DFT results

At the r2SCAN level, Ta$_9$Ti$_2$S$_2$ (space group I4/mmm) shows a computed band gap of 0.00 eV.

In experiments on Ac2O3 (P-3m1), the density is 9.19 g/cm³ (hexagonal La2O3 type, X-ray diffraction). According to r2SCAN, Ac2O3 (space group P-3m1) has a density of 9.09 g/cm³, an energy above competing phases of -464 meV/atom and a cohesive energy of 6.71 eV/atom.

At the r2SCAN level, Hf3SiB4 (space group Pmmm) shows a volume of 11.6 Å³/atom.

According to r2SCAN, EuGa18B5ON23 (space group P1) has a net moment of 0.00 μB/atom.

According to r2SCAN, the (111) C54 TiSi$_2$ surface (space group Fddd) (remark: on (111), nearest to Ti) has a barrier to splitting gaseous H2 in r2SCAN of 0.16 eV and a transition-state energy for splitting H2 in r2SCAN of 0.07 eV.

According to r2SCAN, Zr3Cd2B4 (space group P-3m1) has an energy of formation of -0.72 eV/atom.

According to r2SCAN, Nb$_2$Ta$_5$Te (space group P4/nmm) has a density of 12.91 g/cm³, an energy above competing phases of 20 meV/atom, a cohesive energy of 6.98 eV/atom and a states at Fermi level of 0.98 per eV per atom.

At the r2SCAN level, LiW3O9F (space group Cc) shows a bulk modulus of 113 GPa.

At the r²SCAN, harmonic level, NbCsTeO$_6$ (space group Imma) shows a lowest optical phonon at Γ (negative if imaginary) by r2SCAN of -98 cm⁻¹, a highest phonon at Γ without the LO shift by r2SCAN of 896 cm⁻¹, a lowest phonon among the waves that double the cell (negative if imaginary) by r2SCAN of -91 cm⁻¹, a most imaginary phonon (negative, or 0 if there is none) by r2SCAN of -98 cm⁻¹ and a top of the phonon spectrum by r2SCAN of 908 cm⁻¹.

At the r²SCANh level, NaBi$_7$Sc$_8$B$_{16}$O$_{48}$ (space group R-3) shows a volume of 11.2 Å³/atom.

According to r2SCAN, the (11-20) Ga$_7$YLa$_8$O$_{24}$ surface (space group R-3) has a surface energy of 1.16 J/m2.

At the r²SCAN+rVV10 level, Mo$_{22}$W$_3$S$_{47}$ (space group P31m) shows a density of 5.38 g/cm³, an energy above competing phases of 65 meV/atom and a cohesive energy of 5.09 eV/atom.

According to r2SCAN, HfY$_4$N$_5$ (space group R-3m) has a bulk modulus of 188 GPa.

According to r2SCAN, the (110) BeCN$_2$ surface (space group Cmc2$_1$) has a surface energy of 0.36 J/m2.

According to r²SCAN+U+rVV10, Mn$_{13}$Ge$_2$I$_{24}$ (space group P-3) has an energy of formation of -0.67 eV/atom.

According to r2SCAN, VNb$_4$Ge$_3$ (space group I4/mcm) has an energy of formation of -0.55 eV/atom.

At the B3LYP level, Al$_{18}$Au$_{18}$PtS$_{35}$ (space group P3m1) shows a computed band gap of 3.09 eV.

At the r²SCAN+rVV10 level, TaSnS$_3$ (space group P1) shows a largest atomic moment of 0.26 μB, a magnetisation of 0.00 T, a size of the spin polarisation at Fermi level of 0.00 % and a lead of parallel spins over the best other order of -8 meV per magnetic atom.

According to r²SCAN+D4, the (10-14) Ra$_2$P surface (space group R-3m) has a surface energy of 0.32 J/m2.

According to r2SCAN, CaBe3O4 (space group Pmn21) has an energy of formation of -2.98 eV/atom.

At the r2SCAN level, Zn12As7Te2 (space group C2/m) shows a density of 5.66 g/cm³, a cohesive energy of 2.27 eV/atom and a states at Fermi level of 0.17 per eV per atom.

According to r2SCAN, MoZr$_2$Hf$_2$C$_5$ (space group C2/m) has a density of 9.48 g/cm³, an energy above competing phases of 65 meV/atom, a cohesive energy of 7.59 eV/atom and a states at Fermi level of 0.28 per eV per atom.

According to r2SCAN, AlYCaO$_4$ (space group I4mm) has an energy of formation of -3.50 eV/atom.

At the HSE06 level, TaGdO$_4$ (space group P2/c) shows a computed least direct gap of 6.08 eV.